DFT results

Crystal	System	Theory	Remark	Result
hydroxylated anatase TiO2(001), with 4.7 terminal OH per nm²	surface O atom (bonded to 2 Ti, and to Si of the adsorbate; 0.9 Å below the adsorbate-free surface's top heavy atom) beside intact adsorbed Si(nPr)(OMe)3, coverage 0.78 per nm²	r2SCAN on r2SCAN+rVV10 geometries	the real surface's full reconstruction is left out	O Bader charge (ground state) -1.37 e; Bader charge on core-ionised O, counting the hole's positive charge -0.84 e
am-SiO2 with a surface concentration of 4.1 Si-CH3 moieties per nm²	surface O atom (bonded to 2 Si; 4.0 Å below the adsorbate-free surface's top heavy atom) beside reacted Hf(OiPr)4 (split into C9H21HfO3 (on O) and C3H7O (on Si)), coverage = 0.34/nm2	r2SCAN on r2SCAN+rVV10 geometries	one small patch, and a learned potential made the glass; other products may be lower	O Bader charge (ground state) -1.63 e; Bader charge on core-ionised O, counting the hole's positive charge -0.91 e
monoclinic gallium(III) oxide	Be–Cl complex (Be_Ga–Cl_O), charge 0, on the Ga site with 4 O at 1.84 to 1.87 Å and the O site with 3 Ga at 1.84 to 1.94 Å, atom: O with 1 Be at 1.63 Å and 3 Ga at 2.04 to 2.06 Å, 1.6 Å from the defect	r²SCAN	-	net Bader charge on O in the ground state -1.44 e; Δq_Bader(O) relative to the pristine bulk -0.13 e
pristine monoclinic ZrO2(-111)	surface O atom (bonded to 3 Zr, and to Zn of the adsorbate; 0.3 Å below the adsorbate-free surface's top heavy atom) beside the adsorbed product of the step ZnEt* → Zn* + Et* (earlier: ZnEt2 dissociates at its bond to Et), coverage = 0.75/nm2	r2SCAN on r2SCAN+rVV10 geometries	the product may have lower forms	O Bader charge (ground state) -1.36 e; Bader charge on core-ionised O, counting the hole's positive charge -0.84 e